First-principles data

Within DFT-r2SCAN, Cu in the Mo Σ17 (530)[001] symmetric tilt GB (bcc) (solute swapped for a Mo atom 3.0 Å from the plane of the boundary, one per 0.87 nm² of boundary area) (remark: this method missed its lab check) is found to have a segregation energy ΔE$_{seg}$ from a bulk Mo substitutional site (negative if bound) of -0.30 eV.